First-principles data

Task: estimate the r2SCAN ΔSCF on r2SCAN+rVV10 geometries result for an N atom (bonded to 2 H and C, and to Si of the surface) of intact adsorbed MeNH2 on bare Si(100) in the p(2×2) buckled-dimer reconstruction (adsorption density 0.85 nm⁻²).
Answer: N 1s binding energy (referenced to the vacuum level of the adsorbate-free surface, calibrated to one measured line) 406.60 eV

Q: What does rev-vdW-DF2 give for the reaction Zn(dmap)* → Zn* + dmap* on Cu(111) (dmap: 1-dimethylamino-2-propoxide) (remark: this method puts whole depositions too far uphill)?
A: The reaction energy for separately adsorbed reactants and products is 0.31 eV.

Task: estimate the rev-vdW-DF2 result for the surface reaction Al(iPr-amd)Cl2(ads) → AlCl2(ads) + iPr-amd(ads) on NiAl(110) (Al/Ni termination) (iPr-amd: N,N'-diisopropylacetamidinate).
Answer: Al-N separation at the saddle point for the dissociating bond 2.90 Å, magnitude of the imaginary frequency at the transition state in the rigid-slab approximation 77 1/cm, net charge on the adsorbate at the saddle point (Bader partitioning) -0.54 e and ΔZPE‡ (forward) -0.05 eV

Q: What does r2SCAN on HSE06 geometries give for Cu on the Ti site in anatase TiO2 [I4_1/amd] (charge +2, spin 5/2, about Cs symmetry, nucleus: O with 2 Ti at 1.92 to 1.94 Å and 1 Cu at 1.93 Å, 1.93 Å from the atom with the most spin) (remark: a lower, rearranged state exists)?
A: The ¹⁷O NQCC is -4.12 MHz and the ∫(ρ↑ − ρ↓) dV over the atom's Voronoi cell is 0.144 electrons.